Calculated properties

formula, theory, remark, "adatom adsorption energy at the lower step edge, referenced to the isolated atom (negative if bound) [eV]"
a single Pt adatom at a B step (with a triangular microfacet) of Al(111), RPBE, "the same calculation in r2SCAN+rVV10 missed its lab check on metal adatoms; the adatom is metastable, as it's lower once it enters or rearranges the surface", -6.550